First-principles data

Within DFT (r2SCAN), diffusion of the O vacancy along the Σ3 (112)[1-10] symmetric tilt grain boundary in rock-salt MgO (with charge 0) (remark: this method missed its lab check; not relaxed in its magnetic state) is found to have an energy of the defect at the boundary minus that of the same defect in bulk MgO of -0.81 eV. Within transition-state theory on HSE06-D3(BJ)//r²SCAN+rVV10 with a CCSD(T) cluster correction, the reaction O-SiH(NMe2)2* + NH3 → O-Si(NH2)(NMe2)2* + H2 (co-reactant's ligand exchange; following O-H* + SiH(NMe2)3 → O-SiH(NMe2)2* + HNMe2; the grafted Si is bonded to one O of the surface) on hydroxylated α-cristobalite SiO$_{2}$(101) (single silanols, 4.9 OH/nm²) (simulation cell of area 1.63 nm²) (remark: r2SCAN+rVV10 missed its lab check on barriers; a higher saddle may lie on the way) is found to have a log10 surface reaction rate constant (s⁻¹, from the adsorbed state, 300 °C) of -4.8 and a log10 surface reaction rate constant (s⁻¹, from the adsorbed state, 400 °C) of -2.5. A C atom (bonded to 3 H and C; C-C 1.51 Å; one of 3 alike) of intact adsorbed Si(OEt)4 on fluorinated monoclinic HfO2(-111), with 18.3 F per nm² (coverage 0.76 per nm²) was studied in r²SCAN on r²SCAN+rVV10 geometries (remark: the surface is metastable, as it has a lower form; a bond of the surface opens), where its ground-state QTAIM charge of C equals -0.04 e, its C Bader charge (core-hole state, incl. hole charge) equals -1.11 e, its increase in the adsorbate's Bader electron population with the core hole (an overestimate of the charge transfer) equals 0.06 and its initial-state ΔBE(C 1s) range across like atoms (max − min) equals 0.26 eV. Within PBEsol (partly with r²SCAN force constants) + T-matrix and Boltzmann transport, Ta on Al's site in zinc-blende AlP (F-43m) (charge +2, no free-carrier scattering, 1e20 defects/cm³) (remark: the same calculation in r2SCAN missed its lab check on dopants that give free carriers; the defect's scattering is probably a little low; from a small supercell, whose images affect the defect strongly) is found to have a drop in κ$_{lat}$ at T = 300 K of 67 % and an increase in inverse thermal conductivity at 300 K of 25 m K/kW. Within r²SCAN+rVV10, a ferroelectric Pca2_1 Hf$_{0.5}$Zr$_{0.5}$O$_{2}$(001) film sandwiched between W(110) electrodes under short-circuit conditions (8 cation planes thick, ordered alloy, bcc W strained to fit the film, abrupt single-domain model, polarization counted from cubic fluorite, with Mo in place of the metal of the electrode's first plane at its top interface, polarized away from the top interface, at the interface that the polarization points away from) (remark: not checked against measurements) is found to have a number of contacts from film Hf to electrode Mo, normalized by interface area of 11.4 per nm², a closest Hf(film)···Mo(electrode) contact of 2.95 Å and an average Hf(film)–Mo(electrode) contact distance of 3.37 Å. interstitially incorporated H close to where an amorphous HfO$_{2}$ film meets a single layer of WSe$_{2}$ (amorphous HfO$_{2}$ layer, 5.3 Å away from interface 1, bonded to 1 oxygen when the charge is +1 and to 3 hafnium when it is -1) was studied in r²SCAN+rVV10 (remark: one site in one model; one charge is only metastable; the same calculation in HSE06 missed its lab check), where its defect level (0/-1) above the valence band edge of monolayer WSe$_{2}$ equals -0.26 eV. Cobalt diffusion by exchange with a vacancy in cubic hafnium carbide (HfC) (Fm$\bar{3}$m) (substituting for C, as a complex with a vacant C site) was studied in optB86b-vdW on r²SCAN geometries (remark: not checked against measurements), where its impurity–vacancy binding energy (positive if attractive) equals 0.10 eV. An O atom (bonded to 1 In and 2 Ga; 2.54 Å from the defect) at an O vacancy (charge 0; the missing O was bonded to 3 Ga; nearest metals Ga at 1.9 Å, Ga at 2.2 Å, Ga at 2.4 Å, Ga at 2.6 Å and Ga at 3.9 Å) in amorphous In-Ga-O with In:Ga = 1:5 was studied in HSE06 on r²SCAN geometries (remark: such values missed their lab check; a learned potential made the glass), where its C_Q(¹⁷O) equals 6.05 MHz. Mn on Si's site in 3C-SiC (F-43m) (3C polytype, charge -1, spin 2, about Cs symmetry, nucleus: Si with 4 C at 1.82 to 1.89 Å, 3.11 Å from the atom with the most spin, mean of 2 alike) was studied in r²SCAN on HSE06 geometries, where its ∫(ρ↑ − ρ↓) dV over the atom's Voronoi cell equals 0.027 electrons. Al(CH$_{3}$)$_{3}$ on Al-precovered Rh(111) (11.9 Al/nm²) (A = 1.01 nm²) was studied in optB88-vdW//rev-vdW-DF2 (remark: the same calculation in rev-vdW-DF2 missed its lab check on clean surfaces; an adsorbed state may be short-lived; the search may have missed a lower arrangement of the layer), where its adsorbate binding energy (negative = attractive) equals -0.67 eV. Aluminum replacing silicon paired with phosphorus replacing silicon in zircon-type ZrSiO$_{4}$ (net charge +1, electron spin 1/2, roughly Cs local symmetry) was studied in DD-PBE0 on HSE06 geometries, where its spin population summed over all Al atoms equals -0.01 electrons, its spin population summed over all O atoms equals 1.03 electrons, its spin population summed over all P atoms equals 0.00 electrons, its spin population summed over all Si atoms equals 0.00 electrons and its spin population summed over all Zr atoms equals -0.02 electrons. COOH adsorbed on Mo(110) precovered with 1.1 PhMe per nm² (A = 1.75 nm²) was studied in optB88-vdW//rev-vdW-DF2 (remark: the same calculation in rev-vdW-DF2 missed its lab check on clean surfaces), where its formation energy E$_{f}$ with respect to gaseous H$_{2}$O, CH$_{4}$ and H$_{2}$ equals 0.47 eV.